Simulation summary

MgZnO2 (space group Pmc2_1), substitutional molybdenum on the zinc site, an ordered alloy, in the growth that favours it most, with chemical potentials relative to the elements of -0.15 eV for Mo and -0.05 eV for Zn | r²SCAN with HSE06 band edges (remark: the host itself is unstable; the chemical potentials are unsure; an unsure finite-size correction; not checked against measurements) | formation energy with Fermi level at valence band top (charge +4): -5.41 eV | formation energy with Fermi level at valence band top (charge +3): -4.99 eV | formation energy with Fermi level at valence band top (charge +2): -3.65 eV | formation energy with Fermi level in mid gap: 0.22 eV
diamond-cubic germanium, substitutional arsenic complexed with substitutional carbon, net spin 1 μB at charge 0 and 0 μB at charge -1 | r2SCAN (remark: the pair isn't bound at some charges; such barriers missed their lab check, and real ones can be far lower) | classical capture barrier from the configuration-coordinate curves (electron capture at charge 0): 0.01 eV | Marcus capture barrier (electron capture at charge 0): 0.01 eV | Marcus capture barrier (hole capture at charge -1): 0.26 eV